Computed values

| Crystal | Symmetry | System | Functional | Remark | Surface energy [J/m2] | experimental value |
|---|---|---|---|---|---|---|
| BSBr(102) slab | P212121, No. 19 | - | r²SCAN+rVV10 | - | 0.14 | - |
| LuCu6Ta7O22 | R-3 | (11-20) surface | r²SCAN+U | - | 1.05 | - |
| InGe2As | Pmn21 | (100) surface | r²SCAN+rVV10 | - | 0.92 | - |
| Na4CoGa3O8 (sodium cobalt gallium oxide) | R-3m, No. 166 | (11-20) surface plane, no spin | r²SCAN+rVV10 | - | 2.30 | - |
| Dy9H11S8(02-21) slab | R-3m, No. 166 | - | r²SCAN+rVV10 | may be polar | 1.23 | - |
| tetragonal garnet CaGeO3(101) slab | - | - | r²SCAN | may be polar | 1.45 | - |
| Mg2KSbP(100) slab | P4/nmm, No. 129 | - | r²SCAN+rVV10 | - | 0.45 | - |
| pyrochlore Ta2Ca2O7(111) slab | - | - | r²SCAN | - | 1.55 | - |
| Zr5IrSb3 (zirconium iridium antimonide) | P63/mcm, No. 193 | (10-10) surface plane | r²SCAN | - | 1.00 | - |
| Fe14CoAl | Cmmm | (001) surface | r²SCAN | - | 2.43 | - |
| Nb-Mo compound Nb3Mo4 | R-3m, No. 166 | (10-10) surface plane | r²SCAN | - | 3.04 | - |
| C15 LaMg2 | Fd-3m | (110) surface | r²SCAN | - | 0.94 | - |
| NbTiSrTl5Se8(11-1) slab | Pc, No. 7 | - | r²SCAN+rVV10 | - | 0.27 | - |
| willemite-II Si3N4(100) slab | I-43d, No. 220 | - | r²SCAN | - | 2.88 | Si3N4 (phase not stated): mean surface energy 1.8 J/m² (powder, clean, not oxidised) |
| RbTlGa2Te3 (rubidium thallium gallium telluride) | C2/m, No. 12 | (021) surface plane | r²SCAN+rVV10 | - | 0.34 | - |
| β-Ta2N(11-21) slab | - | - | r²SCAN | - | 2.44 | - |
| PtRh3Y3LaSbTe3(124) slab | Amm2, No. 38 | - | r²SCAN+rVV10 | may be polar | 1.17 | - |
| Cs3GaSb2 (cesium gallium antimonide) | Immm, No. 71 | (130) surface plane | r²SCAN | - | 0.14 | - |
| Li-Ni-Ir-Zn compound Li2NiIr2Zn | Amm2, No. 38 | (001) surface plane, no spin | r²SCAN | - | 1.44 | - |
| Zr2Co2SnTe (zirconium cobalt tin telluride) | I-42d, No. 122 | (102) surface plane, no spin | r²SCAN+rVV10 | - | 2.05 | - |
| GeAs(110) slab | Pbam, No. 55 | - | r²SCAN | - | 0.57 | - |
| LiTiZn2 | Fm-3m | (100) surface | GGA-PBEsol | - | 1.70 | - |
| Pt-Al compound Pt2Al | Fm-3m, No. 225 | (311) surface plane | r²SCAN | - | 1.98 | - |
| Cr5C4N(151) slab | Amm2, No. 38 | no spin | r²SCAN | - | 3.59 | - |